Calculated properties

| Formula | Case | Method | Remark | log₁₀(k_TST/s⁻¹) per bond (80 °C, [etchant] = 1 M) |
|---|---|---|---|---|
| Ge–O bond cleavage in GeF₃-OGe(OH)₃ (a cluster model of GeO₂) by HF in aqueous solution | microsolvated by 3 extra waters, 1 mol/L etchant, associative route | PBE0-D3(BJ)/SMD//B3LYP-D4 | this method missed its lab check; the change with temperature is unreliable | 9.0 |